Simulation summary

Crystal; Case; Functional; Remark; ¹¹⁵In NQCC (C_Q) [MHz]; Electric field gradient asymmetry parameter
amorphous InGaZnO₄ generated with a cooling rate of 3 K/ps; "In atom (bonded to 5 O; 3.41 Å from the defect) at an O vacancy (charge +2; the missing O was bonded to 1 In and 2 Ga; nearest metals Ga at 2.4 Å, Zn at 2.7 Å, Ga at 2.7 Å, In at 2.8 Å and Zn at 2.8 Å)"; r2SCAN; "such values missed their lab check, which had only other elements; a learned potential made the glass"; 108; 0.35